Calculated properties

At the r²SCAN+rVV10 level, GaSnSe (space group R-3m) shows a permittivity at 633 nm (ε1) of 11 and a permittivity at 633 nm (ε2) of 5.0. At the DFT-r2SCAN level, Ca2IrZn6 (space group P-3m1) shows a states at the Fermi level per eV per atom of its element (Ca 3d) of 0.40, a states at the Fermi level per eV per atom of its element (Ir 5d) of 0.41 and a states at the Fermi level per eV per atom of its element (Zn 3d) of 0.008. At the DFT-r2SCAN level, A15 Ti3Au shows a unscreened plasma energy of free electrons of 2.65 eV, a lowest plasmon of 13.81 eV, a plasmonic quality −ε1/ε2 at 633 nm of 0.72, a sunlight absorbed by an opaque piece of 36 %, a daylight through a 10 nm film of 25 % and a mean interband ε2 from 800 to 2500 nm of 54. At the r²SCAN with spin–orbit coupling level, BaLa2In2S7 (space group Pbam) shows a r2SCAN gap with the coupling of 1.76 eV.